## the gas-phase reaction VH4 + NH3 → VH3(NH2) + H2
transition-state theory on ωB97M-V//PBE0-D3(BJ) results
remark: not checked against measurements; the reactants first form a complex; the barrier from the reactants' complex may be much higher
base-10 logarithm of the per-molecule reaction rate in s⁻¹ at 300 °C and p(co-reactant) = 100 Pa: 6.5
base-10 logarithm of the per-molecule reaction rate in s⁻¹ at 400 °C and p(co-reactant) = 100 Pa: 6.0

## the gas-phase reaction Sb(OiPr)3 + H2O → Sb(OH)(OiPr)2 + iPrOH
transition-state theory on PBE0-D3(BJ) results
remark: not checked against measurements; the barrier from the reactants' complex may be much higher
base-10 logarithm of the per-molecule reaction rate in s⁻¹ at 200 °C and p(co-reactant) = 100 Pa: -1.5
base-10 logarithm of the per-molecule reaction rate in s⁻¹ at 300 °C and p(co-reactant) = 100 Pa: -0.9
base-10 logarithm of the per-molecule reaction rate in s⁻¹ at 400 °C and p(co-reactant) = 100 Pa: -0.5

## gas-phase reaction Se(NMe2)2 + NH3 → Se(NH2)(NMe2) + HNMe2
transition-state theory on ωB97M(2)//ωB97M-V results
remark: not checked against measurements; the barrier from the reactants' complex may be much higher
base-10 logarithm of the per-molecule reaction rate in s⁻¹ at 200 °C and p(co-reactant) = 100 Pa: -13.6
base-10 logarithm of the per-molecule reaction rate in s⁻¹ at 300 °C and p(co-reactant) = 100 Pa: -10.9
base-10 logarithm of the per-molecule reaction rate in s⁻¹ at 400 °C and p(co-reactant) = 100 Pa: -8.9

## the gas-phase reaction SiH2Cl2 + HF → SiHFCl2 + H2
transition-state theory on PBE0-D3(BJ) results
remark: not checked against measurements; the barrier from the reactants' complex may be much higher
base-10 logarithm of the per-molecule reaction rate in s⁻¹ at 200 °C and p(co-reactant) = 100 Pa: -9.8
base-10 logarithm of the per-molecule reaction rate in s⁻¹ at 300 °C and p(co-reactant) = 100 Pa: -7.5
base-10 logarithm of the per-molecule reaction rate in s⁻¹ at 400 °C and p(co-reactant) = 100 Pa: -5.8